Calculated properties

Crystal; Symmetry; Case; Functional; Remark; Result
CdIn2SiO6; R3; -; r²SCAN; -; energy of formation -1.96 eV/atom
Sr2Zr3O8; C2/m; at 4 GPa; r²SCAN; -; hole mass (harmonic mean over directions) 2.144 m_e
NbMoSe4; P-3m1; -; r2SCAN+D3(BJ); -; density of states within about 0.4 eV of the Fermi level 0.380 states/eV per atom
Sc2S2Te; P-3m1; -; SOGGA; -; energy of formation -1.60 eV/atom
InAl5P2As4; P3m1; -1.5% biaxial strain in the (0001) plane; PBEsol+SOC; -; calculated smallest direct gap 0.978 eV
LaNi2Ga; P63/mmc; -; GGA-PBEsol; -; energy of formation -0.51 eV/atom
RaBi2O6; P-31m; -; PET-MAD-S 1.6 (machine-learned potential); -; bulk modulus 69 GPa
Pd2Au5AgHg; P-1; P-1 order with 0% unlike pairs; r2SCAN-L; doubtful: it includes the strain energy of another functional's geometry; energy relative to the Cm order -0.496 meV/atom
MgNi2Al; P63/mmc; -; LDA; without LO-TO splitting; top optical phonon 373 cm-1
Y2Zn2In; P4/mbm; -; r²SCAN; -; volume 22.7 Å³/atom
Ti3NbCoAl5; P4mm; -1% uniaxial strain along [001]; r²SCAN; -; density of states within about 0.2 eV of the Fermi level 0.690 states/eV per atom
C6H4S4; P21/c; at 6 GPa; DD-RSH-CAM; -; calculated band gap 2.09 eV